DFT results

[MACE-MPA-0 (machine-learned potential)] HfZrO2Se2 (Pmm2): volume = 20.4 Å³ per atom
[r2SCAN meta-GGA] Cu2Sb-type AlMnGe (P4/nmm, tetragonal), (001) in-plane biaxial strain of -0.75%: magnetic moment = 0.72 μB per atom; vs observed: unstrained AlMnGe (Cu2Sb type, P4/nmm): saturation moment per atom = 0.567 μB
[HSE06 hybrid DFT] AgRbC2 (P42/mmc, tetragonal), using the CsAgC2 cell parameters: mean distance to the nearest neighbour = 2.007 Å, mean distance from the Rb site to its 8 nearest neighbours = 3.521 Å
[HSE06 hybrid DFT] Ag3Zr (Pm-3m, cubic), using the VAg3 cell parameters: calculated band gap = 0.00 eV
[HISS] Bi3Tl3Te5Se (Cm, monoclinic): electron effective mass = 0.13 electron masses
[TASK] Sb2Se2Te (R-3m), +2% uniaxial strain along [11-20], other dimensions held: calculated band gap = 0.90 eV
[PET-OMat-S (machine-learned potential)] Pt3Cr (Pmmn, orthorhombic) (remark: not the ground state): shear modulus (Hill average) = 59.61 GPa, Young's modulus (Hill average) = 156.2 GPa, Poisson's ratio (Hill average) = 0.310, longitudinal speed of sound in a polycrystal = 3.497 km/s, transverse speed of sound in a polycrystal = 1.834 km/s, elastic Debye temperature = 248.1 K
[MACE-MPA-0 (machine-learned potential)] SnCd2S3 (C2/c, monoclinic): bulk modulus = 63 GPa